Calculated properties

According to DFT-LDA, niobium disulfide in Pa-3, cubic has a density of states N(E) averaged over approximately EF ± 0.4 eV of 0.931 states/eV per atom, an energy difference ΔE with respect to the R3m phase of 413.4 meV/atom, a GH of 29.04 GPa, a polycrystalline Young's modulus (Hill) of 81.40 GPa, a Poisson's ratio (Hill) of 0.402 and a polycrystalline longitudinal elastic wave velocity vl of 6.042 km/s. At the r²SCAN level, Sn5Ge10Pb in P3m1, trigonal shows a density of states N(E) averaged over approximately EF ± 0.4 eV of 0.102 states/eV per atom. According to rMS-RPBEl, Ba2Nb5O9 in P4/mmm (+3% biaxial strain in the (001) plane) has a density of states N(E) averaged over approximately EF ± 0.4 eV of 0.206 states/eV per atom. At the DFT-LDA level, Mg2Sn5S5Se2 in R3m, rhombohedral shows a density of states N(E) averaged over approximately EF ± 0.4 eV of 0.073 states/eV per atom. At the GGA-PBEsol level, La3Sb2Te in P63/mmc shows a density of states N(E) averaged over approximately EF ± 0.4 eV of 0.399 states/eV per atom. According to GGA-PBEsol, WRu6Ti5 in Cmmm, orthorhombic (keeping the WRu6Al5 lattice) has a density of states N(E) averaged over approximately EF ± 0.4 eV of 0.645 states/eV per atom, a GH of 132.4 GPa, a polycrystalline Young's modulus (Hill) of 348.3 GPa, a Poisson's ratio (Hill) of 0.315, a polycrystalline longitudinal elastic wave velocity vl of 6.802 km/s and a polycrystalline transverse sound velocity of 3.533 km/s. At the r²SCAN level, CaScMn2Ge2 in P-3m1, trigonal (parallel spin alignment) shows a density of states N(E) averaged over approximately EF ± 0.4 eV of 0.599 states/eV per atom, a spin polarisation near the Fermi level of -53.46 % and a maximum spin magnetic moment on a single atom of 3.763 μ_B. According to mBEEF, ordered Hf0.5Ti0.5Au4Zn3 in Cmmm, orthorhombic has a density of states N(E) averaged over approximately EF ± 0.4 eV of 0.428 states/eV per atom.